Be3ZnMg2As3H3 (R3)
functional: PBEsol
remark: doubtful: the cell and its end members may not have kept one structure
ΔE_mix vs. P3m1 MgBeAsH and P3m1 ZnBeAsH: 10.43 meV atom⁻¹